DFT results

Q: What does AM05 give for ordered BeGeAs₀.₅P₁.₅ (Pm) (remark: doubtful: it includes the strain energy of another functional's geometry)?
A: The ΔH_mix relative to BeGeAs₂ (R3m) and BeGeP₂ (R3m) is 4.086 meV per atom.